Relaxed structures from a DFT study of the reaction GeH3CH3(g) → GeH2CH3* + H* (dissociative adsorption) at facing atoms of two dimer rows (bare Si and bare Si) on clean Si(001)-2×1

They can include metastable forms and reference structures, such as a clean host or a free molecule. Learned potentials proposed many of the starting structures, and made any amorphous part.

A slab (CGeH38Si112), relaxed in r2SCAN+rVV10 with the first 64 atoms held:
152
Lattice="15.3748 0 0 0 15.3748 0 0 0 25" pbc="T T F"
H 1.922 0.789 6
H 5.766 0.789 6
H 9.609 0.789 6
H 13.453 0.789 6
H 1.922 3.055 6
H 5.766 3.055 6
H 9.609 3.055 6
H 13.453 3.055 6
H 1.922 4.633 6
H 5.766 4.633 6
H 9.609 4.633 6
H 13.453 4.633 6
H 1.922 6.899 6
H 5.766 6.899 6
H 9.609 6.899 6
H 13.453 6.899 6
H 1.922 8.476 6
H 5.766 8.476 6
H 9.609 8.476 6
H 13.453 8.476 6
H 1.922 10.742 6
H 5.766 10.742 6
H 9.609 10.742 6
H 13.453 10.742 6
H 1.922 12.32 6
H 5.766 12.32 6
H 9.609 12.32 6
H 13.453 12.32 6
H 1.922 14.586 6
H 5.766 14.586 6
H 9.609 14.586 6
H 13.453 14.586 6
Si 1.922 1.922 6.968
Si 5.766 1.922 6.968
Si 9.609 1.922 6.968
Si 13.453 1.922 6.968
Si 1.922 5.766 6.968
Si 5.766 5.766 6.968
Si 9.609 5.766 6.968
Si 13.453 5.766 6.968
Si 1.922 9.609 6.968
Si 5.766 9.609 6.968
Si 9.609 9.609 6.968
Si 13.453 9.609 6.968
Si 1.922 13.453 6.968
Si 5.766 13.453 6.968
Si 9.609 13.453 6.968
Si 13.453 13.453 6.968
Si 0 1.922 8.327
Si 3.844 1.922 8.327
Si 7.687 1.922 8.327
Si 11.531 1.922 8.327
Si 0 5.766 8.327
Si 3.844 5.766 8.327
Si 7.687 5.766 8.327
Si 11.531 5.766 8.327
Si 0 9.609 8.327
Si 3.844 9.609 8.327
Si 7.687 9.609 8.327
Si 11.531 9.609 8.327
Si 0 13.453 8.327
Si 3.844 13.453 8.327
Si 7.687 13.453 8.327
Si 11.531 13.453 8.327
Si 3.859 0 9.684
Si 7.622 0 9.681
Si 11.549 0 9.686
Si 15.313 0 9.684
Si 3.904 3.845 9.684
Si 7.67 3.844 9.686
Si 11.598 3.843 9.682
Si 15.361 3.843 9.686
Si 3.859 7.687 9.684
Si 7.622 7.687 9.681
Si 11.549 7.687 9.684
Si 15.311 7.687 9.68
Si 3.904 11.53 9.684
Si 7.669 11.531 9.686
Si 11.596 11.532 9.682
Si 15.358 11.534 9.683
Si 1.893 -0.001 10.944
Si 9.577 0 10.938
Si 1.951 3.848 10.948
Si 9.642 3.844 10.939
Si 1.889 7.687 10.937
Si 9.578 7.688 10.937
Si 1.948 11.532 10.943
Si 9.641 11.531 10.94
Si 5.735 -0.001 11.14
Si 13.426 -0.001 11.144
Si 5.792 3.847 11.143
Si 13.484 3.841 11.141
Si 5.737 7.687 11.14
Si 13.426 7.687 11.14
Si 5.791 11.527 11.142
Si 13.483 11.533 11.141
Si 1.923 1.921 12.269
Si 9.609 1.922 12.265
Si 1.925 5.77 12.27
Si 9.616 5.767 12.265
Si 1.919 9.61 12.257
Si 9.613 9.608 12.265
Si 1.925 13.453 12.272
Si 9.609 13.453 12.267
Si 5.763 1.922 12.546
Si 13.467 5.763 12.545
Si 13.466 9.611 12.545
Si 5.763 13.451 12.547
Si 13.457 1.92 12.554
Si 5.76 5.77 12.554
Si 5.758 9.604 12.552
Si 13.457 13.453 12.555
Si 0.112 1.815 13.806
Si 7.79 1.815 13.798
Si 3.74 2.028 13.803
Si 11.423 2.025 13.803
Si 3.721 5.679 13.793
Si 11.439 5.653 13.795
Si 0.113 5.889 13.807
Si 7.797 5.876 13.797
Si 0.114 9.485 13.802
Si 7.794 9.504 13.797
Si 3.712 9.693 13.774
Si 11.437 9.723 13.794
Si 3.742 13.336 13.809
Si 11.425 13.35 13.804
Si 0.112 13.554 13.81
Si 7.789 13.561 13.799
Si 10.527 0 14.537
Si 8.676 3.844 14.531
Si 0.988 3.855 14.523
Si 10.573 7.688 14.522
Si 0.994 11.516 14.527
Si 8.676 11.534 14.531
Si 2.868 15.37 14.541
Si 2.918 7.69 14.72
Si 3.208 3.852 15.24
Si 8.353 7.691 15.244
Si 3.217 11.506 15.243
Si 0.646 -0.002 15.256
Si 8.301 0.001 15.262
Si 10.898 3.844 15.255
Si 0.585 7.688 15.314
Si 10.9 11.531 15.256
H 3.482 7.687 16.361
H 5.648 8.905 16.374
H 5.849 5.735 16.458
Ge 4.848 7.921 17.208
C 5.62 6.168 17.431
H 4.925 5.519 17.961
H 6.547 6.267 17.998
H 4.286 8.544 18.479

A slab (CGeH38Si112), relaxed in r2SCAN+rVV10 with the first 64 atoms held:
152
Lattice="15.3748 0 0 0 15.3748 0 0 0 25" pbc="T T F"
H 1.922 0.789 6
H 5.766 0.789 6
H 9.609 0.789 6
H 13.453 0.789 6
H 1.922 3.055 6
H 5.766 3.055 6
H 9.609 3.055 6
H 13.453 3.055 6
H 1.922 4.633 6
H 5.766 4.633 6
H 9.609 4.633 6
H 13.453 4.633 6
H 1.922 6.899 6
H 5.766 6.899 6
H 9.609 6.899 6
H 13.453 6.899 6
H 1.922 8.476 6
H 5.766 8.476 6
H 9.609 8.476 6
H 13.453 8.476 6
H 1.922 10.742 6
H 5.766 10.742 6
H 9.609 10.742 6
H 13.453 10.742 6
H 1.922 12.32 6
H 5.766 12.32 6
H 9.609 12.32 6
H 13.453 12.32 6
H 1.922 14.586 6
H 5.766 14.586 6
H 9.609 14.586 6
H 13.453 14.586 6
Si 1.922 1.922 6.968
Si 5.766 1.922 6.968
Si 9.609 1.922 6.968
Si 13.453 1.922 6.968
Si 1.922 5.766 6.968
Si 5.766 5.766 6.968
Si 9.609 5.766 6.968
Si 13.453 5.766 6.968
Si 1.922 9.609 6.968
Si 5.766 9.609 6.968
Si 9.609 9.609 6.968
Si 13.453 9.609 6.968
Si 1.922 13.453 6.968
Si 5.766 13.453 6.968
Si 9.609 13.453 6.968
Si 13.453 13.453 6.968
Si 0 1.922 8.327
Si 3.844 1.922 8.327
Si 7.687 1.922 8.327
Si 11.531 1.922 8.327
Si 0 5.766 8.327
Si 3.844 5.766 8.327
Si 7.687 5.766 8.327
Si 11.531 5.766 8.327
Si 0 9.609 8.327
Si 3.844 9.609 8.327
Si 7.687 9.609 8.327
Si 11.531 9.609 8.327
Si 0 13.453 8.327
Si 3.844 13.453 8.327
Si 7.687 13.453 8.327
Si 11.531 13.453 8.327
Si 3.861 0 9.685
Si 7.622 0 9.683
Si 11.548 0 9.685
Si 15.314 0.001 9.682
Si 3.905 3.844 9.685
Si 7.668 3.844 9.687
Si 11.595 3.843 9.681
Si 15.359 3.841 9.682
Si 3.859 7.688 9.685
Si 7.621 7.688 9.681
Si 11.548 7.687 9.684
Si 15.311 7.688 9.679
Si 3.906 11.53 9.686
Si 7.668 11.531 9.687
Si 11.596 11.531 9.681
Si 15.363 11.532 9.684
Si 1.894 0 10.941
Si 9.577 0.001 10.94
Si 1.948 3.842 10.942
Si 9.64 3.844 10.94
Si 1.889 7.688 10.938
Si 9.577 7.687 10.937
Si 1.952 11.526 10.949
Si 9.641 11.531 10.939
Si 5.737 0 11.145
Si 13.426 0.001 11.139
Si 5.791 3.845 11.147
Si 13.483 3.843 11.136
Si 5.737 7.688 11.142
Si 13.426 7.687 11.137
Si 5.792 11.53 11.149
Si 13.485 11.532 11.136
Si 1.923 1.92 12.269
Si 9.611 1.923 12.268
Si 1.916 5.763 12.258
Si 9.611 5.767 12.266
Si 1.924 9.605 12.272
Si 9.614 9.608 12.264
Si 1.923 13.454 12.268
Si 9.612 13.453 12.267
Si 13.458 1.923 12.547
Si 13.464 5.763 12.541
Si 13.467 9.611 12.541
Si 13.459 13.453 12.544
Si 5.764 1.921 12.557
Si 5.758 5.77 12.554
Si 5.761 9.605 12.559
Si 5.765 13.454 12.556
Si 0.109 1.819 13.803
Si 7.796 1.811 13.807
Si 3.735 2.033 13.812
Si 11.431 2.032 13.8
Si 3.709 5.68 13.775
Si 11.437 5.654 13.791
Si 0.109 5.887 13.801
Si 7.794 5.87 13.801
Si 0.109 9.484 13.806
Si 7.799 9.5 13.801
Si 3.719 9.696 13.798
Si 11.44 9.722 13.79
Si 11.433 13.348 13.796
Si 3.735 13.353 13.808
Si 0.108 13.558 13.801
Si 7.798 13.56 13.806
Si 2.84 0.006 14.541
Si 10.556 0.002 14.538
Si 8.682 3.841 14.533
Si 0.988 3.856 14.525
Si 10.574 7.689 14.521
Si 0.982 11.519 14.523
Si 8.688 11.53 14.534
Si 2.912 7.683 14.719
Si 3.211 3.867 15.242
Si 8.354 7.684 15.248
Si 3.201 11.524 15.24
Si 0.616 0 15.262
Si 10.907 3.848 15.257
Si 0.579 7.684 15.312
Si 10.914 11.531 15.252
Si 8.332 15.373 15.263
H 5.646 6.477 16.367
H 3.466 7.673 16.362
H 5.843 9.629 16.526
Ge 4.825 7.431 17.215
C 5.572 9.188 17.485
H 4.848 9.828 17.985
H 6.47 9.091 18.096
H 4.259 6.773 18.467

A slab (CGeH38Si112), relaxed in r2SCAN+rVV10 with the first 64 atoms held:
152
Lattice="15.3748 0 0 0 15.3748 0 0 0 25" pbc="T T F"
H 1.922 0.789 6
H 5.766 0.789 6
H 9.609 0.789 6
H 13.453 0.789 6
H 1.922 3.055 6
H 5.766 3.055 6
H 9.609 3.055 6
H 13.453 3.055 6
H 1.922 4.633 6
H 5.766 4.633 6
H 9.609 4.633 6
H 13.453 4.633 6
H 1.922 6.899 6
H 5.766 6.899 6
H 9.609 6.899 6
H 13.453 6.899 6
H 1.922 8.476 6
H 5.766 8.476 6
H 9.609 8.476 6
H 13.453 8.476 6
H 1.922 10.742 6
H 5.766 10.742 6
H 9.609 10.742 6
H 13.453 10.742 6
H 1.922 12.32 6
H 5.766 12.32 6
H 9.609 12.32 6
H 13.453 12.32 6
H 1.922 14.586 6
H 5.766 14.586 6
H 9.609 14.586 6
H 13.453 14.586 6
Si 1.922 1.922 6.968
Si 5.766 1.922 6.968
Si 9.609 1.922 6.968
Si 13.453 1.922 6.968
Si 1.922 5.766 6.968
Si 5.766 5.766 6.968
Si 9.609 5.766 6.968
Si 13.453 5.766 6.968
Si 1.922 9.609 6.968
Si 5.766 9.609 6.968
Si 9.609 9.609 6.968
Si 13.453 9.609 6.968
Si 1.922 13.453 6.968
Si 5.766 13.453 6.968
Si 9.609 13.453 6.968
Si 13.453 13.453 6.968
Si 0 1.922 8.327
Si 3.844 1.922 8.327
Si 7.687 1.922 8.327
Si 11.531 1.922 8.327
Si 0 5.766 8.327
Si 3.844 5.766 8.327
Si 7.687 5.766 8.327
Si 11.531 5.766 8.327
Si 0 9.609 8.327
Si 3.844 9.609 8.327
Si 7.687 9.609 8.327
Si 11.531 9.609 8.327
Si 0 13.453 8.327
Si 3.844 13.453 8.327
Si 7.687 13.453 8.327
Si 11.531 13.453 8.327
Si 3.861 0 9.685
Si 7.624 0 9.682
Si 11.549 0 9.685
Si 15.314 0 9.683
Si 3.905 3.844 9.684
Si 7.67 3.844 9.686
Si 11.597 3.844 9.682
Si 15.359 3.843 9.684
Si 3.858 7.688 9.685
Si 7.622 7.687 9.68
Si 11.548 7.687 9.685
Si 15.31 7.687 9.68
Si 3.904 11.531 9.684
Si 7.67 11.531 9.686
Si 11.596 11.53 9.682
Si 15.357 11.532 9.683
Si 1.894 0.001 10.942
Si 9.579 0 10.939
Si 1.95 3.846 10.944
Si 9.642 3.843 10.94
Si 1.887 7.688 10.939
Si 9.576 7.687 10.938
Si 1.948 11.532 10.942
Si 9.641 11.53 10.94
Si 5.738 0 11.142
Si 13.427 -0.001 11.141
Si 5.793 3.843 11.143
Si 13.483 3.845 11.141
Si 5.737 7.687 11.139
Si 13.425 7.687 11.141
Si 5.793 11.531 11.142
Si 13.483 11.528 11.142
Si 1.924 1.922 12.269
Si 9.612 1.921 12.267
Si 1.92 5.766 12.264
Si 9.61 5.767 12.267
Si 1.917 9.612 12.261
Si 9.609 9.607 12.267
Si 1.925 13.454 12.269
Si 9.613 13.453 12.267
Si 13.459 1.922 12.549
Si 5.761 5.767 12.549
Si 13.463 5.766 12.55
Si 5.761 9.608 12.548
Si 13.459 13.451 12.548
Si 5.765 1.921 12.554
Si 13.464 9.607 12.552
Si 5.766 13.454 12.552
Si 0.11 1.817 13.803
Si 7.797 1.812 13.804
Si 3.737 2.03 13.809
Si 11.431 2.03 13.801
Si 3.72 5.671 13.778
Si 11.431 5.66 13.799
Si 0.113 5.886 13.808
Si 7.791 5.87 13.799
Si 0.114 9.483 13.812
Si 7.79 9.501 13.801
Si 3.717 9.704 13.771
Si 11.43 9.714 13.799
Si 3.739 13.348 13.807
Si 11.431 13.345 13.801
Si 0.111 13.553 13.804
Si 7.797 13.56 13.803
Si 2.846 0.001 14.541
Si 10.552 0 14.536
Si 8.681 3.842 14.532
Si 0.992 3.853 14.527
Si 10.546 7.687 14.539
Si 0.993 11.517 14.529
Si 8.681 11.529 14.532
Si 2.936 7.689 14.702
Si 3.215 3.86 15.244
Si 3.22 11.516 15.241
Si 10.905 3.846 15.257
Si 0.612 7.682 15.31
Si 8.316 7.685 15.259
Si 10.905 11.528 15.256
Si 0.622 15.373 15.261
Si 8.328 15.373 15.261
H 3.844 7.661 16.168
Ge 3.63 7.972 17.747
H 2.626 9.106 17.801
H 5.733 9.35 17.849
H 6.114 7.629 18.062
H 3.075 6.655 18.261
C 5.418 8.423 18.325
H 5.414 8.558 19.407

A slab (CGeH40Si112), relaxed in r2SCAN+rVV10 with the first 64 atoms held:
154
Lattice="15.3748 0 0 0 15.3748 0 0 0 25" pbc="T T F"
H 1.922 0.789 6
H 5.766 0.789 6
H 9.609 0.789 6
H 13.453 0.789 6
H 1.922 3.055 6
H 5.766 3.055 6
H 9.609 3.055 6
H 13.453 3.055 6
H 1.922 4.633 6
H 5.766 4.633 6
H 9.609 4.633 6
H 13.453 4.633 6
H 1.922 6.899 6
H 5.766 6.899 6
H 9.609 6.899 6
H 13.453 6.899 6
H 1.922 8.476 6
H 5.766 8.476 6
H 9.609 8.476 6
H 13.453 8.476 6
H 1.922 10.742 6
H 5.766 10.742 6
H 9.609 10.742 6
H 13.453 10.742 6
H 1.922 12.32 6
H 5.766 12.32 6
H 9.609 12.32 6
H 13.453 12.32 6
H 1.922 14.586 6
H 5.766 14.586 6
H 9.609 14.586 6
H 13.453 14.586 6
Si 1.922 1.922 6.968
Si 5.766 1.922 6.968
Si 9.609 1.922 6.968
Si 13.453 1.922 6.968
Si 1.922 5.766 6.968
Si 5.766 5.766 6.968
Si 9.609 5.766 6.968
Si 13.453 5.766 6.968
Si 1.922 9.609 6.968
Si 5.766 9.609 6.968
Si 9.609 9.609 6.968
Si 13.453 9.609 6.968
Si 1.922 13.453 6.968
Si 5.766 13.453 6.968
Si 9.609 13.453 6.968
Si 13.453 13.453 6.968
Si 0 1.922 8.327
Si 3.844 1.922 8.327
Si 7.687 1.922 8.327
Si 11.531 1.922 8.327
Si 0 5.766 8.327
Si 3.844 5.766 8.327
Si 7.687 5.766 8.327
Si 11.531 5.766 8.327
Si 0 9.609 8.327
Si 3.844 9.609 8.327
Si 7.687 9.609 8.327
Si 11.531 9.609 8.327
Si 0 13.453 8.327
Si 3.844 13.453 8.327
Si 7.687 13.453 8.327
Si 11.531 13.453 8.327
Si 3.859 0 9.69
Si 7.624 0 9.683
Si 11.546 0 9.688
Si 15.311 0 9.682
Si 3.898 3.842 9.685
Si 7.668 3.842 9.686
Si 11.586 3.842 9.683
Si 15.357 3.842 9.686
Si 3.871 7.688 9.678
Si 7.631 7.688 9.678
Si 11.559 7.688 9.677
Si 15.319 7.687 9.678
Si 3.898 11.532 9.687
Si 7.668 11.533 9.687
Si 11.585 11.532 9.684
Si 15.357 11.532 9.687
Si 1.887 -0.001 10.944
Si 9.575 0.001 10.946
Si 1.904 7.687 10.926
Si 9.591 7.689 10.924
Si 1.945 3.847 10.954
Si 9.633 3.846 10.951
Si 1.945 11.526 10.957
Si 9.632 11.529 10.953
Si 5.74 -0.001 11.147
Si 13.427 0 11.144
Si 5.788 3.837 11.138
Si 13.476 3.839 11.134
Si 5.748 7.688 11.136
Si 13.437 7.687 11.135
Si 5.788 11.536 11.14
Si 13.475 11.534 11.135
Si 1.922 1.919 12.277
Si 9.612 1.922 12.278
Si 1.957 5.778 12.259
Si 9.648 5.777 12.25
Si 1.958 9.595 12.261
Si 9.645 9.599 12.256
Si 1.921 13.455 12.279
Si 9.611 13.456 12.277
Si 5.75 5.76 12.535
Si 13.437 5.759 12.535
Si 5.75 9.614 12.541
Si 13.436 9.614 12.537
Si 5.772 1.919 12.558
Si 13.458 1.923 12.552
Si 5.772 13.454 12.56
Si 13.459 13.452 12.551
Si 0.108 5.801 13.75
Si 7.801 5.812 13.737
Si 7.8 9.567 13.75
Si 0.107 1.805 13.817
Si 7.799 1.808 13.822
Si 3.742 2.018 13.81
Si 11.433 2.026 13.808
Si 3.726 5.711 13.797
Si 11.412 5.712 13.792
Si 0.107 9.569 13.751
Si 3.726 9.662 13.802
Si 11.411 9.661 13.796
Si 3.742 13.356 13.812
Si 11.434 13.353 13.806
Si 0.104 13.567 13.82
Si 7.8 13.569 13.823
Si 1.039 3.812 14.537
Si 8.722 3.822 14.533
Si 1.036 11.559 14.537
Si 8.727 11.558 14.539
Si 2.842 -0.001 14.551
Si 10.556 0.001 14.551
Si 0.786 7.685 15
Si 3.188 7.685 14.978
Si 8.465 7.687 15.013
Si 10.87 7.684 14.97
Si 3.253 3.86 15.233
Si 10.936 3.866 15.23
Si 3.248 11.514 15.233
Si 10.942 11.513 15.227
Si 0.615 0 15.283
Si 8.331 0.002 15.278
H 0.215 7.683 16.377
H 3.677 7.678 16.388
H 11.377 7.682 16.375
H 6.582 5.227 17.072
H 6.128 8.284 17.142
Ge 7.493 7.593 17.186
H 8.248 5.218 17.69
C 7.287 5.731 17.734
H 8.381 8.353 18.173
H 6.907 5.682 18.754

A slab (CGeH38Si112), relaxed in r2SCAN+rVV10 with the first 64 atoms held:
152
Lattice="15.3748 0 0 0 15.3748 0 0 0 25" pbc="T T F"
H 1.922 0.789 6
H 5.766 0.789 6
H 9.609 0.789 6
H 13.453 0.789 6
H 1.922 3.055 6
H 5.766 3.055 6
H 9.609 3.055 6
H 13.453 3.055 6
H 1.922 4.633 6
H 5.766 4.633 6
H 9.609 4.633 6
H 13.453 4.633 6
H 1.922 6.899 6
H 5.766 6.899 6
H 9.609 6.899 6
H 13.453 6.899 6
H 1.922 8.476 6
H 5.766 8.476 6
H 9.609 8.476 6
H 13.453 8.476 6
H 1.922 10.742 6
H 5.766 10.742 6
H 9.609 10.742 6
H 13.453 10.742 6
H 1.922 12.32 6
H 5.766 12.32 6
H 9.609 12.32 6
H 13.453 12.32 6
H 1.922 14.586 6
H 5.766 14.586 6
H 9.609 14.586 6
H 13.453 14.586 6
Si 1.922 1.922 6.968
Si 5.766 1.922 6.968
Si 9.609 1.922 6.968
Si 13.453 1.922 6.968
Si 1.922 5.766 6.968
Si 5.766 5.766 6.968
Si 9.609 5.766 6.968
Si 13.453 5.766 6.968
Si 1.922 9.609 6.968
Si 5.766 9.609 6.968
Si 9.609 9.609 6.968
Si 13.453 9.609 6.968
Si 1.922 13.453 6.968
Si 5.766 13.453 6.968
Si 9.609 13.453 6.968
Si 13.453 13.453 6.968
Si 0 1.922 8.327
Si 3.844 1.922 8.327
Si 7.687 1.922 8.327
Si 11.531 1.922 8.327
Si 0 5.766 8.327
Si 3.844 5.766 8.327
Si 7.687 5.766 8.327
Si 11.531 5.766 8.327
Si 0 9.609 8.327
Si 3.844 9.609 8.327
Si 7.687 9.609 8.327
Si 11.531 9.609 8.327
Si 0 13.453 8.327
Si 3.844 13.453 8.327
Si 7.687 13.453 8.327
Si 11.531 13.453 8.327
Si 3.861 0 9.687
Si 7.624 0 9.681
Si 11.545 0 9.688
Si 15.311 0 9.681
Si 3.897 3.842 9.683
Si 7.668 3.842 9.684
Si 11.583 3.842 9.684
Si 15.358 3.842 9.686
Si 3.869 7.688 9.681
Si 7.635 7.688 9.682
Si 11.557 7.688 9.678
Si 15.32 7.687 9.68
Si 3.898 11.532 9.684
Si 7.669 11.533 9.685
Si 11.582 11.532 9.685
Si 15.358 11.532 9.687
Si 1.89 0 10.94
Si 9.575 0.001 10.944
Si 1.901 7.688 10.937
Si 9.595 7.689 10.935
Si 1.946 3.848 10.954
Si 9.63 3.844 10.954
Si 1.946 11.527 10.956
Si 9.63 11.531 10.957
Si 5.74 -0.001 11.144
Si 13.427 0 11.142
Si 5.788 3.836 11.132
Si 13.476 3.835 11.131
Si 5.749 7.688 11.136
Si 13.435 7.687 11.134
Si 5.788 11.537 11.135
Si 13.475 11.538 11.133
Si 1.924 1.918 12.273
Si 9.608 1.92 12.277
Si 1.961 5.777 12.269
Si 9.646 5.776 12.261
Si 1.962 9.598 12.271
Si 9.642 9.6 12.266
Si 1.925 13.458 12.274
Si 9.607 13.458 12.277
Si 5.751 5.755 12.531
Si 13.435 5.757 12.529
Si 5.751 9.619 12.536
Si 13.434 9.616 12.531
Si 5.771 1.92 12.554
Si 13.458 1.92 12.552
Si 5.772 13.454 12.555
Si 13.458 13.454 12.551
Si 7.795 5.807 13.74
Si 0.11 1.803 13.813
Si 7.795 1.804 13.82
Si 3.744 2.02 13.806
Si 11.43 2.02 13.804
Si 3.736 5.705 13.8
Si 11.422 5.693 13.794
Si 0.095 5.794 13.756
Si 0.094 9.576 13.757
Si 7.794 9.572 13.752
Si 3.736 9.668 13.805
Si 11.42 9.677 13.798
Si 3.744 13.354 13.807
Si 11.431 13.356 13.804
Si 0.11 13.569 13.812
Si 7.795 13.573 13.821
Si 2.85 0 14.545
Si 10.544 0.001 14.545
Si 1.038 3.811 14.538
Si 8.717 3.817 14.528
Si 1.036 11.56 14.537
Si 8.718 11.563 14.534
Si 0.815 7.684 14.937
Si 10.847 7.683 14.892
Si 3.212 7.685 14.974
Si 8.462 7.687 15.009
Si 3.254 3.857 15.234
Si 10.931 3.852 15.232
Si 3.25 11.517 15.235
Si 10.931 11.524 15.229
Si 0.625 -0.002 15.277
Si 8.321 0.002 15.283
H 3.685 7.679 16.389
H 6.572 5.235 17.049
Ge 7.504 7.593 17.187
H 6.146 8.301 17.15
H 8.229 5.21 17.692
C 7.271 5.731 17.723
H 8.403 8.335 18.176
H 6.875 5.681 18.737
